First-principles data

formula; symmetry; method; result; measured
ordered Mg0.6Hg0.4Se; I-4m2; r2SCAN+rVV10; "ρ 5.31 g cm⁻³; decomposition energy ΔEd (compound minus competing phases) 32 meV/atom; E_coh per atom 3.00 eV/atom"; -
BaHgO2; R-3m; r²SCAN; "ρ 6.44 g cm⁻³; decomposition energy ΔEd (compound minus competing phases) -171 meV/atom; E_coh per atom 3.82 eV/atom"; -
LaAuO2; P63/mmc; r²SCAN; "ρ 7.88 g cm⁻³; decomposition energy ΔEd (compound minus competing phases) 60 meV/atom; E_coh per atom 5.61 eV/atom"; -
Sc3Hf2Sb3; P63/mcm; r²SCAN; "ρ 7.93 g cm⁻³; decomposition energy ΔEd (compound minus competing phases) 42 meV/atom; E_coh per atom 4.87 eV/atom; electronic DOS g(EF) 0.49 per eV per atom"; -
Ni2MnTi3(PO4)6; R3; r2SCAN+U; "ρ 3.38 g cm⁻³; decomposition energy ΔEd (compound minus competing phases) 36 meV/atom"; -
Sc2TaCo3; Cmmm; optB88-vdW; ρ 8.34 g cm⁻³; -
cementite-type Pd3P; -; r²SCAN; "ρ 9.92 g cm⁻³; decomposition energy ΔEd (compound minus competing phases) -52 meV/atom; E_coh per atom 4.43 eV/atom; electronic DOS g(EF) 0.32 per eV per atom"; density = 10.275 g/cm³ (x-ray)
SbSeI; Pnma; rev-vdW-DF2; "ρ 5.70 g cm⁻³; decomposition energy ΔEd (compound minus competing phases) -37 meV/atom"; density = 5.8 g/cm³ (single crystal)
LiSc2O3; Immm; r²SCAN; "ρ 3.91 g cm⁻³; decomposition energy ΔEd (compound minus competing phases) 37 meV/atom; E_coh per atom 6.23 eV/atom; electronic DOS g(EF) 0.25 per eV per atom"; -
C14 TaFe2; -; r²SCAN; "ρ 12.04 g cm⁻³; decomposition energy ΔEd (compound minus competing phases) -9 meV/atom; E_coh per atom 5.83 eV/atom; electronic DOS g(EF) 0.85 per eV per atom"; -
Y5Ni2Al3; Cmcm; r²SCAN; "ρ 4.65 g cm⁻³; decomposition energy ΔEd (compound minus competing phases) 18 meV/atom; E_coh per atom 4.52 eV/atom; electronic DOS g(EF) 0.74 per eV per atom"; -
Sr3PuN4; Fmm2; r²SCAN; "ρ 6.68 g cm⁻³; decomposition energy ΔEd (compound minus competing phases) 3 meV/atom; E_coh per atom 4.51 eV/atom"; -
Ti2S; Pnnm; PBEsol; "ρ 4.99 g cm⁻³; decomposition energy ΔEd (compound minus competing phases) -53 meV/atom; electronic DOS g(EF) 0.68 per eV per atom"; density = 4.8 g/cm³
TbPdCu4; P-6m2; r²SCAN; "ρ 9.48 g cm⁻³; decomposition energy ΔEd (compound minus competing phases) 32 meV/atom; electronic DOS g(EF) 0.50 per eV per atom"; -
Nb5InC2; Immm; r²SCAN; "ρ 8.25 g cm⁻³; decomposition energy ΔEd (compound minus competing phases) 181 meV/atom; E_coh per atom 6.53 eV/atom; electronic DOS g(EF) 0.37 per eV per atom"; -
AgMgGaTe3; C2221; r2SCAN+rVV10; "ρ 5.19 g cm⁻³; decomposition energy ΔEd (compound minus competing phases) 15 meV/atom; E_coh per atom 3.12 eV/atom"; -
YSb3Te6; R3m; r2SCAN+D4; "ρ 6.07 g cm⁻³; decomposition energy ΔEd (compound minus competing phases) 20 meV/atom"; -
Li2Ta4O11; R-3c; r2SCAN+rVV10; "ρ 7.48 g cm⁻³; decomposition energy ΔEd (compound minus competing phases) 38 meV/atom; E_coh per atom 7.01 eV/atom"; -
Ni6Zn2C; P4/mmm; r²SCAN; "ρ 8.60 g cm⁻³; decomposition energy ΔEd (compound minus competing phases) 63 meV/atom; E_coh per atom 4.36 eV/atom; electronic DOS g(EF) 0.18 per eV per atom"; -
GdSnTe; P4/nmm; r²SCAN; "ρ 7.74 g cm⁻³; decomposition energy ΔEd (compound minus competing phases) 30 meV/atom; E_coh per atom 4.28 eV/atom; electronic DOS g(EF) 0.45 per eV per atom"; -
SrMgCrF7; P21/c; r2SCAN+U; "ρ 4.07 g cm⁻³; decomposition energy ΔEd (compound minus competing phases) 14 meV/atom"; -
defect pyrochlore RbNiCrF6; Imma; r2SCAN+U; "ρ 3.87 g cm⁻³; decomposition energy ΔEd (compound minus competing phases) -8 meV/atom"; -
MgPb2; P63/mmc; rev-vdW-DF2; "ρ 8.54 g cm⁻³; decomposition energy ΔEd (compound minus competing phases) 41 meV/atom; electronic DOS g(EF) 0.50 per eV per atom"; -
Si(CN2)2; Pn-3m; r2SCAN+rVV10; "ρ 1.23 g cm⁻³; decomposition energy ΔEd (compound minus competing phases) 259 meV/atom; E_coh per atom 5.84 eV/atom"; -
NdGaO3; Pnma; r²SCAN; "ρ 7.49 g cm⁻³; decomposition energy ΔEd (compound minus competing phases) 0 meV/atom"; density = 7.57 g/cm³ (orthorhombic, single crystal)
WC-type HfS; P-6m2; PBEsol; "ρ 10.51 g cm⁻³; decomposition energy ΔEd (compound minus competing phases) -209 meV/atom; electronic DOS g(EF) 0.06 per eV per atom"; -
Y6AlSi2; P-62m; r²SCAN; "ρ 4.32 g cm⁻³; decomposition energy ΔEd (compound minus competing phases) 47 meV/atom; E_coh per atom 4.71 eV/atom; electronic DOS g(EF) 0.53 per eV per atom"; -
HoAlGe; Cmcm; rev-vdW-DF2; "ρ 7.37 g cm⁻³; decomposition energy ΔEd (compound minus competing phases) -32 meV/atom; electronic DOS g(EF) 0.27 per eV per atom"; -
Pd5Pt2; C2/m; r2SCAN+rVV10; "ρ 14.75 g cm⁻³; decomposition energy ΔEd (compound minus competing phases) 8 meV/atom; E_coh per atom 4.95 eV/atom; electronic DOS g(EF) 1.45 per eV per atom"; -
CuV2Te4; C2/m; r²SCAN; "ρ 6.78 g cm⁻³; decomposition energy ΔEd (compound minus competing phases) 66 meV/atom; E_coh per atom 3.59 eV/atom; electronic DOS g(EF) 0.36 per eV per atom"; -
InGeTe; R-3m; PBEsol; "ρ 5.66 g cm⁻³; decomposition energy ΔEd (compound minus competing phases) 34 meV/atom; electronic DOS g(EF) 0.03 per eV per atom"; -
Sc2Zr5O13; R3; r²SCAN; "ρ 5.48 g cm⁻³; decomposition energy ΔEd (compound minus competing phases) 42 meV/atom; E_coh per atom 7.40 eV/atom"; Sc2Zr5O13 (R-3): density = 5420 kg/m³